compound	space group	case	theory	remark	result	lab value
Ni2TlS2	I4/mmm	Se substituting for S, 1 in 10	GGA-PBEsol	-	density of electronic states g(E) within roughly 0.4 eV on either side of the Fermi level 0.909 states/eV per atom	-
Al2YLaO6	R32, rhombohedral	-	r²SCAN	-	atomic volume 11 A^3/atom	-
AlFeP2S6	-	sheet	LAK	doubtful: it includes the strain energy of another functional's geometry	E_f -0.5 eV atom⁻¹	-
Al2Ga3InN6	P3m1, trigonal	-	r²SCAN	-	calculated largest gap near E_F 1.575 eV; calculated electronic gap between occupied and empty levels 1.575 eV	-
Mg2STe	Cm, monoclinic	(010) surface, 8.7 Å film	GGA-PBE	-	ionization potential 5.7 eV	-
Ga2AsSb	R3m, rhombohedral	Te incorporated on the Sb sublattice (site 2 of 2), 1 in 8	PET-OMat-S (machine-learned potential)	-	substitutional energy -0.2 eV	-
boron monophosphide (BP)	-	2D form	GGA-PBEsol	-	length of lattice vector a 3.201 Å; average distance from each atom to its closest neighbor 1.848 Å; distance between the outermost atomic planes 0.000 Å; B–neighbour distance averaged over the 3 closest atoms 1.848 Å	-
tungstia (WO3)	P4/nmm, tetragonal	neutral H interstitial, 32-atom cell, W-rich	GGA-PBE	-	formation energy E_f 2.5 eV	-
GeSi7	Pmm2	P substituting for Ge, 1 in 4	LDA	-	calculated largest gap near E_F 0.342 eV; calculated electronic gap between occupied and empty levels 0.000 eV	-
Ba2SbVO6	Pm, monoclinic	-	HSEsol	-	calculated band gap E_g 0.0 eV	-
γ′-GaNi3	-	-	GGA-PBEsol	-	magnetic moment 0.2 μB per atom	GaNi3 (Pm-3m): saturation moment per atom 0.122 μB (doped with 1 at.% Fe; printed per Fe atom, magnetization)
hcp technetium	-	(10-10) surface, 9.4 Å film	r²SCAN	-	density of electronic states g(E) within roughly 0.2 eV on either side of the Fermi level 1.024 states/eV per atom	-
chalcopyrite-type zinc tin antimonide	-	Ag incorporated on the Zn sublattice, 10% Ag	r²SCAN	-	length of lattice vector a 6.319 Å; lattice constant c 12.67 Å; average bond length at the dopant site (4 nearest neighbors) 2.690 Å; change in average atomic volume 0.198 %	-
orthorhombic ruthenium diboride	-	(100) surface, 8.6 Å film	r²SCAN	-	surface formation energy 2.7 J m⁻²	-
ZrHfSe2Te2	Pm, monoclinic	2D form, 1 layer	PET-OMAD-S (machine-learned potential)	doubtful: it includes the strain energy of another functional's geometry	E_f -1.1 eV atom⁻¹	-
Ta12SnGeSi2	Fm-3	-	LDA	doubtful: it includes the strain energy of another functional's geometry	energy of mixing ΔE_mix (reference states: Ta6GeSi and Ta6SnSi, both in space group Pm-3) -7.998 meV atom⁻¹	-